{"compound": "(110) CaAuBi surface", "space_group": "F-43m", "system": "film 4.8 angstroms in thickness", "method": "HSE06", "remark": "doubtful: it includes the strain energy of another functional's geometry", "E_surf [J m⁻²]": 0.63}
{"compound": "(001) Nb₃Al₂C surface", "space_group": "P4₁32", "system": "film 8.8 angstroms in thickness", "method": "LDA", "remark": "doubtful: it includes the strain energy of another functional's geometry", "E_surf [J m⁻²]": 2.94}
{"compound": "LaAg2Zn", "space_group": "R-3m", "system": "(11-20) surface, 11.4 Å film", "method": "PET-OMAD-S (machine-learned potential)", "E_surf [J m⁻²]": 0.89}
{"compound": "Zr5In3", "system": "(110) film, about 8 Å thick ({101} on the underlying tetragonal axes), with Ga for the outermost In", "method": "HSE12", "N(E) within ~0.2 eV of E_F [states/eV per atom]": 0.794}
{"compound": "In₄NP₂As", "space_group": "Amm2", "system": "neutral oxygen interstitial, pure-element reservoirs, 32-atom supercell", "method": "SCAN+rVV10", "remark": "doubtful: it includes the strain energy of another functional's geometry", "defect formation enthalpy ΔH_f [eV]": -1.99}
{"compound": "ZrNbCN", "space_group": "P3m1", "system": "lead substituting for zirconium (site 3 of 3), substitution level 1/12", "method": "PBEsol", "N(E) within ~0.4 eV of E_F [states/eV per atom]": 0.300}
{"compound": "Sb₂Te₅", "system": "two-dimensional structure", "method": "PBEsol", "VBM depth below vacuum [eV]": 5.08}
{"compound": "TiPtCoCu", "space_group": "P2₁/m", "method": "r2SCAN", "volume [Å^3/atom]": 13.0}
{"compound": "Rh₂Ni₂AsP", "space_group": "P4mm", "method": "PBEsol", "N(E) within ~0.4 eV of E_F [states/eV per atom]": 0.240, "shear modulus (VRH average) [GPa]": 82.71, "aggregate Young's modulus Y (VRH) [GPa]": 221.8, "elastic stiffness constant C11 [GPa]": 298.6, "elastic stiffness constant C12 [GPa]": 187.8, "elastic stiffness constant C13 [GPa]": 179.2}
{"compound": "(010) InGaS₂Se surface", "space_group": "Cm", "system": "film 3.8 angstroms in thickness", "method": "r2SCAN", "E_surf [J m⁻²]": 0.34}
{"compound": "Ni₂Cu₄Sn₇Sb", "space_group": "Pm", "method": "PET-OMat-S (machine-learned potential)", "shear modulus (VRH average) [GPa]": 26.17, "aggregate Young's modulus Y (VRH) [GPa]": 70.67, "maximum zone-centre phonon frequency ω_max of the modelled cell [1/cm]": 227.7, "Poisson's ratio ν_H in the Hill approximation": 0.350, "polycrystalline longitudinal elastic wave velocity v_l [km s⁻¹]": 3.811, "shear sound speed (polycrystalline) [km s⁻¹]": 1.830}
{"compound": "Ti₇WSn₂C₄P₂", "space_group": "Aem2", "system": "far configuration", "method": "HSE06", "N(E) within ~0.4 eV of E_F [states/eV per atom]": 0.328}
{"compound": "Ti₆Al₂N", "space_group": "P-3m1", "method": "r²SCAN+SOC", "N(E) within ~0.4 eV of E_F [states/eV per atom]": 0.902}
{"compound": "Ca₂ZnO₃", "space_group": "Immm", "system": "neutral antisite calcium on the zinc sublattice, 30 atoms per supercell", "method": "DSH", "theoretical largest energy gap near the Fermi level [eV]": 6.045, "theoretical energy gap between occupied and unoccupied states [eV]": 6.045}
{"compound": "Ta₃TiC₂Sn₂", "space_group": "P3m1", "system": "neutral nitrogen interstitial, pure-element reservoirs, 32-atom supercell", "method": "r²SCAN+SOC", "defect formation enthalpy ΔH_f [eV]": 1.26}
{"compound": "NbRu₃", "system": "(0001)-oriented film, roughly 9 Å in thickness, outermost Ru sites occupied by Pt", "method": "HSE06", "remark": "doubtful", "N(E) within ~0.2 eV of E_F [states/eV per atom]": 0.522}
{"compound": "Au₁₂CuIn₃", "space_group": "P4/mmm", "system": "neutral antisite copper on the indium sublattice (site 1 of 2), 32 atoms per supercell", "method": "r²SCAN+rVV10", "N(E) within ~0.4 eV of E_F [states/eV per atom]": 0.305}
{"compound": "vanadium(II) sulfide", "space_group": "P-6m2", "method": "HSE06", "N(E) within ~0.4 eV of E_F [states/eV per atom]": 0.513}
{"compound": "CsCdInP2", "space_group": "C2/m", "system": "(100) surface, 13.7 Å film", "method": "r²SCAN+SOC", "CBM depth below vacuum [eV]": 2.64}
{"compound": "WAl₅", "space_group": "P6₃22", "system": "molybdenum substituting for tungsten, substitution level 1/6", "method": "SCAN+rVV10", "remark": "doubtful: it includes the strain energy of another functional's geometry", "substitution energy [eV]": -0.58}
{"compound": "Sn₃Ge₄", "space_group": "P1", "system": "manganese substituting for tin (site 2 of 6), substitution level 1/12", "method": "r²SCAN+rVV10", "N(E) within ~0.4 eV of E_F [states/eV per atom]": 0.149, "spin polarization around the Fermi energy [%]": 23.68, "M_tot per cell [μ_B]": 3.535, "largest on-site spin moment [μ_B]": 3.913}
{"compound": "(010) Ga₅NPAs₃ surface", "space_group": "Cm", "system": "film 3.8 angstroms in thickness", "method": "PBEsol", "VBM depth below vacuum [eV]": 5.54}
{"compound": "SnGe", "space_group": "P-6m2", "system": "neutral Sn-on-Ge antisite (site 1 of 3), 36-atom cell, Ge-rich", "method": "HSE06", "remark": "doubtful: it includes the strain energy of another functional's geometry", "defect formation enthalpy ΔH_f [eV]": -0.03}
{"compound": "(110) K₂LiInAs₂ surface", "space_group": "Cmce", "system": "film 4.9 angstroms in thickness", "method": "HSE06", "CBM depth below vacuum [eV]": 2.33}